Ba4PbSn5O15 [P4/mmm], -1% biaxial strain in the (001) plane / PET-OMAD-S (machine-learned potential) / strain energy per atom 2.795 meV/atom / direction-averaged in-plane stress σ_ip (positive for tension) -3.288 GPa
21R-SiC [R3m], +4.5% shear strain between [0001] and [1-100] / PET-OMAD-S (machine-learned potential) / strain energy per atom 10.08 meV/atom / σ_shear 6.924 GPa
MnCoPtNi [Pmmm], -0.75% biaxial strain in the (100) plane / MACE-MPA-0 (machine-learned potential) / strain energy per atom 1.359 meV/atom / direction-averaged in-plane stress σ_ip (positive for tension) -2.309 GPa
HfTa4C5 [C2/m], +3% shear strain between [010] and [001] / PET-OMAD-S (machine-learned potential) / strain energy per atom 6.675 meV/atom / σ_shear 6.420 GPa